AgLaO₂ (space group P2/c) by HSE -> calculated E_gap 3.0 eV
PbCaLi₄P₂H₂ (space group Amm2), 1/1 SL by r²SCAN -> calculated E_gap 0.0 eV
SiS2, sheet, two layers, turned 180°, S over S by HSE12s -> calculated E_gap 2.2 eV
GaAlHgAgO₄ (space group P3m1), 1/1 SL by r²SCAN -> calculated E_gap 0.0 eV
Pt₃Co₃Ru₂Nb₄ (space group R3̄m), 2/2 SL by TASK -> calculated E_gap 0.0 eV
Fe₂VSi (space group F4̄3m) by GGA-PBEsol (remark: doubtful) -> calculated E_gap 0.0 eV
CoScBC (space group Pmm2), 1/1 SL by HSE -> calculated E_gap 0.0 eV
NbIrSi (space group Pnma) by TM -> calculated E_gap 0.0 eV
Co₂RhIrMo₄ (space group P4/mmm), 1/1 SL by HSE -> calculated E_gap 0.0 eV
Ta₂LiNaO₆ (space group R3), 1/1 SL by GW (G₀W₀@PBE) -> calculated E_gap 5.0 eV
Tl2Ag2SeS (space group P4mm), 1 + 1 superlattice by rev-vdW-DF2 -> calculated E_gap 0.3 eV
HfTiFe3As2 (space group R3m), 1 + 1 superlattice by HSE -> calculated E_gap 1.5 eV
W₃Mo₃Ta₂ (space group Pmmm), 1/1 SL by v2-sregTM -> calculated E_gap 0.0 eV
Cu3FeSe2S2 (space group P-42m), 2 + 2 superlattice by HSE -> calculated E_gap 0.0 eV
CuLiSrO₂ (space group Imma), 1/1 SL by vdW-DF2 -> calculated E_gap 1.9 eV
SnIrS (space group P2₁/c) by GW (G₀W₀@r2SCAN) -> calculated E_gap 1.1 eV
plumbous oxide (PbO) (space group Pmn2₁) by rev-vdW-DF2 -> calculated E_gap 1.7 eV [expt.: PbO (phase not stated): band gap 1.9 eV (298 K)]
Ga₄N₂PAs (space group Amm2) by MS1 -> calculated E_gap 0.0 eV
PbMgP₂ (space group I4̄2d) by GGA-PBEsol -> calculated E_gap 0.4 eV
Mo₂V₄TiHfN₄ (space group Pmm2), 1/1 SL by SG4 -> calculated E_gap 0.0 eV
In₂BiYO₆ (space group P6̄m2), 2/2 SL by evGW0@PBEsol -> calculated E_gap 2.1 eV
BiUTe (space group P4/nmm) by TM -> calculated E_gap 0.0 eV
Cu₂CaO₃ (space group Pmmn) by TM -> calculated E_gap 0.0 eV
Ir₅Pd₅Ta₂ (space group P2/c), 2/2 SL by HISS -> calculated E_gap 0.0 eV
Ge₂SeTe (space group Pm) by rev-vdW-DF2 (remark: doubtful: the gap is so narrow that the bands may be crossed or inverted) -> calculated E_gap 0.1 eV
Cu₆PdLi (space group P4/mmm), 1/1 SL by HSE03+SOC -> calculated E_gap 0.0 eV
SnIr₃ (space group Pm3̄m) by DFT-LDA -> calculated E_gap 0.0 eV
CdZn2Bi2 (space group P-3m1) by DFT-LDA -> calculated E_gap 0.0 eV
Sn₂Ni₂La₂SiGe (space group Amm2), 1/1 SL by GGA-PBEsol -> calculated E_gap 0.0 eV
yttrium nickel borocarbide (YNi₂B₂C) (space group I4/mmm) by HSE -> calculated E_gap 0.0 eV [expt.: band gap 0 eV (a metal, no gap)]
Pd₂CaSiP (space group I4mm) by BLYP -> calculated E_gap 0.0 eV
Ir₄CaSr₂Ba (space group Pm), 2/2 SL by DFT-LDA -> calculated E_gap 0.0 eV